Calculated properties

Task: estimate the rev-vdW-DF2 result for W2V2Se3Te5 (P3m1) (spins alternating (0001) planes).
Answer: calculated E_gap 0.00 eV